Compound	Space group	Theory	Remark	Result
NaSi₅Ge	Cmc2₁, orthorhombic	PBEsol	-	mean distance from Ge to its 4 nearest neighbours 2.425 Å
SiGe₃S₄Se₄	P1, triclinic	HSE06+D3	-	mean distance from Ge to its 4 nearest neighbours 2.291 Å
Sn₂GeC	C2/m, monoclinic	r²SCAN	-	mean distance from Ge to its 4 nearest neighbours 2.434 Å; mean distance from C to its 4 nearest neighbours 2.198 Å
SnPbGe₃Si	Cm, monoclinic	r²SCAN	-	mean distance from Ge to its 4 nearest neighbours 2.571 Å; mean distance from Pb to its 4 nearest neighbours 2.698 Å
Cu₄Cd₂SiGeSe₄Te₄	P1, triclinic	HSE06	-	mean distance from Ge to its 4 nearest neighbours 2.497 Å
Ge₃Si₃N₈	Cc, monoclinic	r²SCAN	-	mean distance from Ge to its 4 nearest neighbours 1.829 Å
Zn₂Ge₂P₃Sb	C2, monoclinic	HSE06	-	mean distance from Ge to its 4 nearest neighbours 2.414 Å
Sn₃GeS₄Se₄	P222, orthorhombic	r²SCAN+D3(BJ)	-	mean distance from Ge to its 4 nearest neighbours 2.375 Å
Si₂GeSn	P2/m, monoclinic	r²SCAN	-	mean distance from Ge to its 4 nearest neighbours 2.495 Å
CaZrSiGeO₇	P1, triclinic	r²SCAN	doubtful: two programs disagree under PBEsol	mean distance from Ge to its 4 nearest neighbours 1.754 Å
Zn₄In₄Ga₃Ge	P1, triclinic	PBEsol	-	mean distance from Ge to its 4 nearest neighbours 2.660 Å
MgHgPbGeAs₄	C2, monoclinic	r²SCAN	-	mean distance from Ge to its 4 nearest neighbours 2.447 Å
SnSiGeSe₆	C2, monoclinic	HSE06	-	mean distance from Ge to its 4 nearest neighbours 2.372 Å; mean distance from Si to its 4 nearest neighbours 2.278 Å
MgGeO₃	Cm, monoclinic	PBEsol	-	mean distance from Ge to its 4 nearest neighbours 1.847 Å
ScGe2TaO8	I-4m2	PBEsol	doubtful	mean distance from Ge to its 4 nearest neighbours 1.750 Å
Si8C6SnGe	Pm	r²SCAN	-	mean distance from Ge to its 4 nearest neighbours 2.303 Å; mean distance from Sn to its 4 nearest neighbours 2.453 Å
SnGe	C2/m, monoclinic	r²SCAN	-	mean distance from Ge to its 4 nearest neighbours 2.589 Å
Sn₂Ge₂Si₃C	Pm, monoclinic	r²SCAN	-	mean distance from Ge to its 4 nearest neighbours 2.395 Å; mean distance from Sn to its 4 nearest neighbours 2.537 Å
SnGe₃CSi₇	Cm, monoclinic	PBEsol	-	mean distance from Ge to its 4 nearest neighbours 2.381 Å; mean distance from C to its 4 nearest neighbours 2.049 Å